DFT results

Calculations on monoclinic InAg8Au2 (space group C2/m) with TM (remark: doubtful: it includes the strain energy of another functional's geometry) yield an energy of formation of -0.05 eV/atom.

Calculations on RuCo3NiAg3 (space group P1) with HSE06 (remark: doubtful: it includes the strain energy of another functional's geometry) yield an energy of formation of 0.25 eV/atom.

With r2SCAN, we obtain for the neutral point defect V_Sb (site 1 of 2) in orthorhombic Sr2Sb2O7 (space group Imma) (44-atom cell, chemical potentials of the pure elements) a defect formation energy of 14.42 eV.

With HSE12, we obtain for the neutral point defect H_i in tetragonal AgSc3Mg2 (space group P4/mmm) (calculated in a cell of 24 atoms) a density of states within about 0.4 eV of the Fermi level of 0.546 states/eV per atom.

Calculations on the point defect Hg_Cu in tetragonal WSnCu6Se8 (space group I-4m2) (1/12 substitution) with HSE06 yield a computed widest gap near the Fermi level of 0.833 eV and a computed gap between filled and empty levels of 0.000 eV.

Calculations on the (001) surface of CoTi2S4 (space group C2/m) (5.1 Å film) with PBEsol yield a surface energy of 1.64 J/m2.

Calculations on a (11-20) slab of rhombohedral InAsF6 (space group R-3) (3.8 Å slab) with HISS+SOC yield a computed band gap of 5.73 eV.

Calculations on a (1 0 0) slab of triclinic MnTlLi2Br6 (space group P-1) (15.6 Å slab) with r2SCAN (remark: doubtful: the cells may differ in a second way, such as a distortion that only some of them made, so their differences needn't come from the stated change) yield an ionization energy of 6.73 eV.

Calculations on the point defect Hf_Ca in tetragonal Pd5LaCaP2 (space group P4/mmm) (1/4 substitution) with r2SCAN yield a density of states within about 0.4 eV of the Fermi level of 0.275 states/eV per atom.

Calculations on a (0 1 0) slab of orthorhombic W3NbTa2 (space group Cmmm) (6.8 Å slab) with r2SCAN+D3(BJ) (remark: doubtful: it includes the strain energy of another functional's geometry) yield a surface energy of 3.55 J/m2.

With r2SCAN+rVV10, we obtain for tetragonal Ni3CuSr2Sb4 (space group P-4m2) a density of states within about 0.4 eV of the Fermi level of 0.486 states/eV per atom.

Calculations on Cu4ZnCoPb2Se8 (space group Amm2) with r2SCAN yield a net moment of 0.14 μB/atom.

With PET-OMat-S (machine-learned potential), we obtain for a (11-20) slab of rhombohedral MoTi3C3N (space group R3m) (7.6 Å slab) a surface energy of 2.85 J/m2.

With BLYP, we obtain for Sb substituting for Pd in delafossite PdCoO2 (space group R-3m) (1 in 7) a density of states within about 0.4 eV of the Fermi level of 0.311 states/eV per atom.

With WC, we obtain for the point defect Mo_Ta in orthorhombic Au5Ta (space group Amm2) (1/6 substitution) a density of states within about 0.4 eV of the Fermi level of 0.523 states/eV per atom.

With HSE12, we obtain for the (010) surface of TiSnSb (space group Fddd) (12.1 Å film) (remark: doubtful: it includes the strain energy of another functional's geometry) a surface energy of 1.05 J/m2.